Relaxed structures from a DFT study of interstitial H at the Si core of the 90° Shockley partial in SiC (F-43m)

They can include metastable forms and reference structures, such as a clean host or a free molecule. Learned potentials proposed many of the starting structures, and made any amorphous part.

The defect in the dipole's cell (C288HSi288, charge +2, net moment 1 μB), relaxed in r2SCAN:
577
Lattice="15.0888 -15.1411 0.0158 16.9147 15.1411 -0.0209 0 0 12.3218" pbc="T T T"
C 15.706 -12.927 0.012
Si 17.45 -12.282 0.014
C 12.054 -10.415 0.011
C 17.393 -10.397 0.009
Si 13.835 -9.78 0.01
C 8.443 -7.882 0.018
C 13.823 -7.883 0.006
Si 15.607 -7.255 0.005
C 20.928 -5.38 0.005
Si 22.701 -4.785 0.021
Si 6.596 -4.704 0.013
C 22.754 -2.901 0.022
C 27.846 -2.918 0.007
C 6.519 -2.809 0.009
Si 2.871 -2.198 0.014
C 2.616 -0.309 0.036
Si 0.804 0.322 0.006
Si 5.997 0.363 0.013
C 16.281 2.213 -0.006
C 27.268 2.157 0.006
Si 29.042 2.828 -0.005
Si 12.842 2.912 -0.003
C 18.155 4.734 -0.001
C 23.55 4.682 0.028
C 12.865 4.764 0.002
Si 25.352 5.327 0.005
Si 14.635 5.382 0
Si 19.953 5.355 0.004
C 9.34 7.239 -0.003
C 14.635 7.254 0.004
C 19.967 7.253 0.002
Si 11.104 7.854 0.018
Si 16.402 7.889 -0.001
Si 21.756 7.884 0.007
C 11.082 9.713 0.046
C 16.363 9.774 -0.004
C 21.73 9.788 -0.002
Si 12.828 10.356 0.004
Si 18.127 10.408 -0.007
C 18.031 12.298 -0.013
Si 14.471 12.907 -0.017
Si 11.15 0.518 0.058
Si 23.546 2.755 0.064
Si 24.525 -2.324 0.169
H 9.722 0.183 0.323
C 25.058 -0.501 0.605
C 26.591 -0.494 1.316
Si 8.549 0.512 1.323
C 13.052 -12.936 1.548
C 20.028 -10.364 1.534
Si 16.502 -9.77 1.549
C 11.131 -7.887 1.548
C 16.491 -7.884 1.545
C 21.775 -7.88 1.538
Si 12.93 -7.258 1.547
Si 23.545 -7.29 1.549
Si 18.26 -7.248 1.544
C 12.967 -5.353 1.545
C 18.292 -5.368 1.541
C 7.55 -5.298 1.548
Si 20.068 -4.752 1.544
Si 9.367 -4.671 1.51
Si 14.775 -4.734 1.543
C 20.15 -2.868 1.537
C 14.881 -2.837 1.542
C 9.408 -2.728 1.454
Si 11.337 -2.164 1.517
Si 16.703 -2.205 1.535
C 22.172 -0.382 1.487
C 16.941 -0.318 1.522
Si 18.77 0.312 1.495
Si 30.172 0.311 1.514
C 3.256 2.231 1.538
C 13.651 2.222 1.538
C 18.962 2.2 1.526
C 8.44 2.318 1.476
Si 20.799 2.805 1.532
Si 4.97 2.912 1.521
Si 10.208 2.94 1.533
Si 15.437 2.856 1.537
C 15.496 4.738 1.54
C 20.847 4.71 1.542
C 26.244 4.666 1.539
C 10.215 4.781 1.533
Si 6.689 5.41 1.51
Si 11.989 5.382 1.543
Si 17.279 5.371 1.539
C 17.291 7.26 1.54
C 22.668 7.252 1.55
Si 13.748 7.874 1.546
Si 19.072 7.89 1.54
C 13.714 9.748 1.548
C 19.041 9.787 1.536
Si 15.463 10.395 1.536
Si 20.819 10.427 1.536
C 15.372 12.28 1.525
Si 17.109 12.929 1.526
C 16.891 14.821 1.523
Si 14.811 -12.295 1.553
C 14.737 -10.406 1.55
Si 11.131 -9.807 1.553
Si 7.545 -7.237 1.56
C 23.543 -5.446 1.557
Si 25.293 -4.837 1.624
C 3.825 -2.814 1.558
Si 21.927 -2.272 1.551
Si 26.966 -2.33 1.554
Si 5.603 -2.152 1.572
C 5.328 -0.258 1.623
C 11.756 -0.288 1.573
Si 3.464 0.348 1.571
Si 13.531 0.334 1.56
Si 26.269 2.725 1.552
Si 22.656 5.326 1.567
C 11.987 7.239 1.554
C 25.264 -2.996 1.714
C 24.385 2.107 1.656
Si 23.922 0.232 1.868
C 9.093 -0.279 2.915
Si 8.59 -2.131 3.032
C 29.279 -0.337 3.012
Si 21.344 0.269 3.017
Si 27.401 0.264 2.963
Si 7.563 2.971 3.036
C 7.577 4.809 3.046
C 15.714 -12.926 3.093
Si 17.458 -12.282 3.097
C 12.05 -10.423 3.09
C 17.394 -10.401 3.09
Si 13.832 -9.784 3.089
Si 19.144 -9.755 3.084
C 8.443 -7.885 3.097
C 13.823 -7.887 3.086
C 19.131 -7.886 3.083
Si 15.607 -7.257 3.085
Si 20.893 -7.27 3.08
Si 10.237 -7.238 3.084
C 15.646 -5.366 3.082
C 20.904 -5.415 3.083
C 10.258 -5.303 3.071
Si 22.671 -4.844 3.09
Si 12.082 -4.712 3.082
Si 17.433 -4.736 3.081
Si 6.651 -4.649 3.095
C 22.677 -3.02 3.087
C 27.849 -2.904 3.102
C 12.164 -2.804 3.086
C 17.536 -2.848 3.077
C 6.649 -2.669 3.095
Si 2.867 -2.2 3.093
Si 14.031 -2.2 3.085
Si 19.329 -2.223 3.075
C 2.631 -0.307 3.099
C 14.303 -0.313 3.105
C 19.548 -0.335 3.054
Si 0.82 0.324 3.077
Si 16.119 0.325 3.08
Si 10.875 0.366 3.071
C 11.017 2.241 3.062
C 16.286 2.212 3.075
C 21.659 2.157 3.095
C 27.244 2.163 3.065
C 5.82 2.356 3.074
Si 18.093 2.843 3.071
Si 29.031 2.818 3.062
Si 12.799 2.865 3.073
C 12.846 4.736 3.08
C 18.16 4.736 3.077
C 23.546 4.681 3.128
Si 25.352 5.324 3.087
Si 9.341 5.405 3.071
Si 14.623 5.368 3.079
Si 19.959 5.358 3.081
C 14.629 7.245 3.083
C 9.339 7.251 3.08
C 19.978 7.265 3.08
Si 11.108 7.85 3.1
Si 16.398 7.884 3.08
Si 21.772 7.902 3.085
C 11.092 9.698 3.128
C 16.361 9.77 3.077
C 21.764 9.829 3.077
Si 12.828 10.359 3.093
Si 18.125 10.406 3.074
C 18.028 12.296 3.067
Si 14.465 12.916 3.057
Si 5.998 0.51 3.22
Si 23.535 2.756 3.185
Si 24.359 -2.348 3.266
C 23.846 -0.514 3.73
Si 8.109 0.527 4.27
C 22.307 -0.503 4.403
C 26.735 -0.382 4.548
C 13.038 -12.939 4.624
Si 14.805 -12.3 4.63
C 14.734 -10.41 4.63
C 20.029 -10.359 4.634
Si 11.149 -9.784 4.63
Si 16.5 -9.773 4.629
C 11.14 -7.874 4.624
C 16.488 -7.887 4.626
C 21.778 -7.878 4.622
Si 12.935 -7.252 4.624
Si 18.257 -7.253 4.623
Si 23.547 -7.28 4.636
Si 7.544 -7.239 4.638
C 12.971 -5.352 4.619
C 18.288 -5.375 4.622
C 23.546 -5.429 4.643
C 7.551 -5.302 4.634
Si 20.062 -4.766 4.621
Si 9.365 -4.678 4.625
Si 14.777 -4.735 4.621
C 20.137 -2.893 4.618
C 3.814 -2.828 4.627
C 14.885 -2.842 4.62
C 9.406 -2.739 4.623
Si 21.909 -2.329 4.609
Si 26.961 -2.272 4.631
Si 5.581 -2.154 4.634
Si 11.297 -2.172 4.642
Si 16.703 -2.207 4.617
C 16.938 -0.32 4.617
Si 13.459 0.345 4.633
Si 18.748 0.316 4.6
Si 30.151 0.309 4.572
C 3.255 2.231 4.627
C 13.633 2.222 4.617
C 18.949 2.205 4.615
C 8.435 2.327 4.557
Si 20.779 2.819 4.619
Si 26.34 2.805 4.637
Si 4.97 2.921 4.626
Si 10.188 2.916 4.591
Si 15.43 2.852 4.613
C 15.492 4.735 4.619
C 20.84 4.72 4.626
C 26.279 4.711 4.622
C 10.214 4.769 4.607
Si 22.649 5.338 4.649
Si 6.693 5.41 4.599
Si 11.984 5.377 4.622
Si 17.278 5.367 4.617
C 11.987 7.236 4.636
C 17.29 7.256 4.619
C 22.665 7.259 4.631
Si 13.749 7.87 4.625
Si 19.071 7.886 4.62
C 13.717 9.741 4.627
C 19.039 9.782 4.614
Si 15.463 10.397 4.615
Si 20.816 10.42 4.615
C 15.371 12.286 4.603
Si 17.11 12.931 4.604
C 16.89 14.824 4.588
Si 25.302 -4.825 4.682
C 25.279 -2.975 4.738
C 5.192 -0.282 4.699
C 11.573 -0.278 4.665
Si 3.421 0.342 4.657
C 24.558 2.141 4.74
Si 24.989 0.258 4.953
C 7.892 -0.282 5.997
Si 21.519 0.259 6.046
Si 8.337 -2.16 6.107
Si 19.341 -2.221 6.15
C 19.637 -0.339 6.099
C 29.361 -0.34 6.127
Si 16.1 0.325 6.147
Si 27.567 0.262 6.082
C 21.691 2.157 6.136
C 11.048 2.333 6.15
Si 7.581 2.948 6.109
C 7.579 4.793 6.133
Si 9.343 5.394 6.147
C 18.034 12.299 6.147
Si 14.471 12.907 6.144
C 15.709 -12.926 6.173
Si 17.453 -12.281 6.177
C 12.054 -10.415 6.172
C 17.394 -10.396 6.17
Si 13.834 -9.78 6.171
Si 19.143 -9.737 6.166
C 8.443 -7.882 6.179
C 13.823 -7.883 6.167
C 19.137 -7.868 6.164
Si 15.607 -7.256 6.166
Si 20.905 -7.25 6.163
Si 10.241 -7.247 6.166
C 15.645 -5.365 6.163
C 20.928 -5.38 6.166
C 10.272 -5.33 6.153
Si 22.701 -4.785 6.182
Si 6.603 -4.699 6.174
Si 12.091 -4.724 6.16
Si 17.434 -4.735 6.161
C 22.754 -2.902 6.183
C 27.846 -2.918 6.168
C 6.536 -2.796 6.17
C 12.191 -2.825 6.156
C 17.54 -2.846 6.157
Si 2.875 -2.197 6.175
Si 14.035 -2.205 6.158
C 2.623 -0.308 6.196
C 14.284 -0.316 6.156
Si 0.807 0.323 6.166
Si 6.047 0.385 6.199
Si 10.966 0.506 6.236
C 16.276 2.211 6.155
C 27.268 2.157 6.166
C 5.874 2.264 6.153
Si 18.085 2.845 6.152
Si 23.546 2.755 6.225
Si 29.042 2.828 6.156
Si 12.826 2.901 6.155
C 18.153 4.734 6.159
C 23.549 4.682 6.189
C 12.859 4.759 6.162
Si 25.352 5.327 6.166
Si 14.631 5.379 6.16
Si 19.953 5.355 6.164
C 9.341 7.242 6.157
C 14.634 7.253 6.165
C 19.968 7.255 6.163
Si 11.105 7.855 6.179
Si 16.402 7.888 6.16
Si 21.757 7.886 6.168
C 11.082 9.714 6.207
C 16.364 9.774 6.156
C 21.735 9.793 6.159
Si 12.828 10.356 6.165
Si 18.128 10.408 6.154
Si 24.525 -2.324 6.33
C 25.058 -0.501 6.766
Si 8.739 0.522 7.429
C 26.591 -0.494 7.477
C 9.409 -2.738 7.621
C 22.173 -0.382 7.648
C 8.44 2.321 7.643
C 13.052 -12.936 7.708
Si 14.81 -12.295 7.713
C 14.737 -10.406 7.71
C 20.03 -10.364 7.695
Si 11.13 -9.807 7.714
Si 16.502 -9.77 7.71
C 11.13 -7.887 7.709
C 16.491 -7.884 7.706
C 21.776 -7.88 7.7
Si 12.93 -7.259 7.708
Si 23.546 -7.29 7.711
Si 7.544 -7.237 7.721
Si 18.26 -7.249 7.705
C 12.967 -5.354 7.705
C 18.293 -5.368 7.702
C 23.543 -5.446 7.719
C 7.55 -5.298 7.71
Si 20.068 -4.752 7.705
Si 9.366 -4.676 7.674
Si 14.775 -4.735 7.703
C 20.151 -2.869 7.698
C 3.83 -2.811 7.719
C 14.88 -2.84 7.701
Si 21.927 -2.272 7.712
Si 26.966 -2.329 7.715
Si 11.321 -2.175 7.679
Si 16.702 -2.207 7.695
Si 5.612 -2.148 7.733
C 11.7 -0.297 7.724
C 16.94 -0.319 7.677
Si 3.471 0.348 7.728
Si 13.497 0.343 7.698
Si 18.77 0.312 7.653
Si 30.171 0.311 7.672
C 3.26 2.231 7.699
C 13.639 2.222 7.695
C 18.961 2.199 7.685
Si 26.269 2.725 7.713
Si 20.799 2.805 7.692
Si 4.974 2.914 7.686
Si 15.431 2.855 7.696
Si 10.199 2.951 7.696
C 15.493 4.737 7.7
C 20.847 4.71 7.702
C 26.244 4.666 7.7
C 10.216 4.79 7.698
Si 22.655 5.326 7.728
Si 6.692 5.41 7.673
Si 11.989 5.384 7.704
Si 17.278 5.37 7.699
C 11.988 7.241 7.716
C 17.291 7.259 7.701
C 22.668 7.252 7.711
Si 13.749 7.874 7.707
Si 19.073 7.891 7.701
C 13.714 9.748 7.708
C 19.043 9.788 7.697
Si 15.463 10.395 7.697
Si 20.821 10.429 7.698
C 15.372 12.28 7.685
Si 17.108 12.929 7.685
C 16.888 14.821 7.68
Si 25.293 -4.837 7.785
C 5.348 -0.256 7.78
C 24.385 2.107 7.817
C 25.264 -2.996 7.875
Si 23.922 0.232 8.029
C 9.1 -0.28 9.106
Si 27.401 0.264 9.124
C 17.393 -10.401 9.25
Si 13.832 -9.784 9.249
Si 19.143 -9.755 9.245
C 13.823 -7.887 9.247
C 19.131 -7.886 9.244
Si 15.607 -7.258 9.245
Si 20.893 -7.27 9.242
Si 10.236 -7.238 9.247
C 15.646 -5.366 9.242
C 20.904 -5.416 9.245
C 10.257 -5.303 9.236
Si 12.082 -4.714 9.243
Si 17.433 -4.736 9.242
C 22.677 -3.02 9.249
C 12.163 -2.807 9.244
C 17.536 -2.848 9.237
Si 14.028 -2.202 9.24
Si 19.329 -2.223 9.235
Si 8.593 -2.121 9.196
C 2.621 -0.308 9.248
C 14.295 -0.313 9.241
C 19.548 -0.335 9.213
C 29.279 -0.337 9.173
Si 0.816 0.324 9.232
Si 16.118 0.327 9.228
Si 21.344 0.269 9.177
C 11.016 2.238 9.224
C 16.285 2.212 9.232
C 27.244 2.162 9.226
C 5.82 2.353 9.237
Si 18.093 2.843 9.229
Si 29.031 2.818 9.222
Si 12.796 2.864 9.235
Si 7.566 2.962 9.197
C 12.846 4.736 9.242
C 18.159 4.735 9.237
C 7.578 4.805 9.209
Si 25.352 5.324 9.248
Si 9.341 5.404 9.236
Si 14.622 5.367 9.241
Si 19.959 5.358 9.242
C 14.629 7.244 9.244
C 9.339 7.251 9.243
C 19.977 7.264 9.241
Si 16.398 7.884 9.241
Si 21.772 7.902 9.247
C 16.36 9.77 9.237
C 21.763 9.829 9.238
Si 18.124 10.405 9.235
C 18.026 12.295 9.226
Si 14.465 12.916 9.217
C 15.713 -12.926 9.251
Si 17.456 -12.282 9.256
C 12.05 -10.423 9.251
C 8.442 -7.885 9.258
Si 22.671 -4.845 9.252
Si 6.651 -4.646 9.257
C 27.849 -2.904 9.263
C 6.649 -2.668 9.258
Si 2.864 -2.2 9.251
Si 10.87 0.36 9.253
C 21.659 2.156 9.255
Si 23.535 2.756 9.346
C 23.546 4.681 9.289
Si 11.108 7.85 9.262
C 11.092 9.698 9.289
Si 12.828 10.359 9.254
Si 24.359 -2.348 9.427
Si 5.998 0.506 9.383
C 23.846 -0.514 9.892
Si 8.09 0.52 10.448
C 22.306 -0.502 10.564
C 26.735 -0.382 10.709
Si 30.151 0.309 10.732
C 8.436 2.322 10.725
C 16.89 14.823 10.747
C 13.037 -12.939 10.784
Si 14.804 -12.301 10.79
C 14.733 -10.41 10.791
C 20.026 -10.361 10.794
Si 11.149 -9.784 10.791
Si 16.5 -9.773 10.79
C 11.14 -7.874 10.785
C 16.488 -7.887 10.787
C 21.777 -7.879 10.783
Si 12.935 -7.252 10.785
Si 18.257 -7.253 10.784
Si 23.546 -7.281 10.798
Si 7.544 -7.238 10.799
C 12.972 -5.351 10.78
C 18.287 -5.375 10.783
C 23.545 -5.43 10.805
C 7.55 -5.301 10.796
Si 20.062 -4.765 10.782
Si 25.302 -4.825 10.843
Si 9.364 -4.672 10.789
Si 14.777 -4.733 10.781
C 20.136 -2.893 10.779
C 3.806 -2.834 10.786
C 14.885 -2.839 10.777
C 9.404 -2.727 10.791
Si 21.909 -2.329 10.77
Si 26.961 -2.273 10.793
Si 5.568 -2.154 10.791
Si 11.307 -2.172 10.804
Si 16.703 -2.205 10.776
C 5.149 -0.287 10.837
C 11.638 -0.282 10.811
C 16.935 -0.318 10.772
Si 3.401 0.337 10.806
Si 13.494 0.343 10.78
Si 18.747 0.317 10.758
C 3.248 2.229 10.786
C 13.643 2.223 10.776
C 18.949 2.205 10.774
Si 20.779 2.82 10.78
Si 26.34 2.805 10.798
Si 4.964 2.917 10.786
Si 10.19 2.908 10.755
Si 15.436 2.854 10.773
C 15.494 4.736 10.779
C 20.84 4.72 10.787
C 26.279 4.71 10.783
C 10.215 4.764 10.771
Si 22.649 5.338 10.81
Si 6.691 5.408 10.759
Si 11.985 5.376 10.783
Si 17.279 5.368 10.778
C 11.987 7.235 10.798
C 17.29 7.256 10.78
C 22.665 7.259 10.792
Si 13.749 7.869 10.786
Si 19.071 7.885 10.781
C 13.717 9.741 10.788
C 19.037 9.779 10.775
Si 15.463 10.396 10.776
Si 20.813 10.417 10.776
C 15.37 12.285 10.763
Si 17.109 12.931 10.764
C 25.279 -2.975 10.9
C 24.558 2.141 10.901
Si 24.99 0.258 11.114
C 7.772 -0.281 12.163
Si 21.517 0.26 12.206
Si 27.567 0.262 12.243
Si 19.141 -9.738 12.326
C 19.136 -7.868 12.325
Si 20.904 -7.25 12.323
Si 10.241 -7.246 12.327
C 15.645 -5.363 12.324
C 10.273 -5.328 12.314
Si 12.092 -4.723 12.321
Si 17.434 -4.734 12.322
C 12.198 -2.823 12.317
C 17.539 -2.844 12.318
Si 8.306 -2.153 12.267
Si 14.043 -2.202 12.318
Si 19.34 -2.22 12.311
C 14.303 -0.313 12.318
C 19.633 -0.338 12.259
C 29.363 -0.34 12.289
Si 16.109 0.326 12.309
C 21.691 2.158 12.297
C 5.863 2.257 12.311
C 11.071 2.332 12.314
Si 18.087 2.845 12.313
Si 7.569 2.944 12.262
C 7.575 4.79 12.294
Si 9.34 5.39 12.307
